crystal, case, method, remark, quadrupole coupling C_Q of ¹¹⁵In [MHz]
"amorphous multicomponent oxide with In, Ga and Zn cations in a mole ratio of 4:1:1", "In atom (bonded to 6 O; 2.76 Å from the defect) at an O vacancy holding two H (charge +2; as one H on metal and a hydroxyl; the missing O was bonded to 3 In; nearest metals In at 2.1 Å, In at 2.1 Å, In at 2.2 Å, In at 3.0 Å and In at 3.5 Å)", HSE06 on r2SCAN geometries, "such values missed their lab check, which had only other elements; a learned potential made the glass; the structure isn't a minimum in HSE06", -205